At the HSE06 on r2SCAN geometries level, glide on (111) with slip vector 1/2[11̄0] in boron nitride (F4̄3m) (shuffle set, 2% biaxial compressive strain in the slip plane) (remark: not checked against measurements) shows a γus (normal relaxation only) of 7802 mJ/m². According to r2SCAN+rVV10, the etch step (*Si)3SiH + F(g) → (*Si)3Si• + HF(g) (F• taking H) on Si(111), with one H on each top Si atom (1.15 nm² cell) (remark: its k-points omit Γ, so the gap may be too wide) has an energy of the highest occupied state of the initial slab, referenced to vacuum of -5.05 eV, a slab LUMO energy vs. vacuum before the reaction step of -3.62 eV, a highest occupied orbital energy ε_HOMO of the slab relative to E_vac (post-step, any volatile product removed) of -5.06 eV and a vacuum-referenced energy of the slab's lowest unoccupied state after reaction and desorption of any volatile product of -3.95 eV.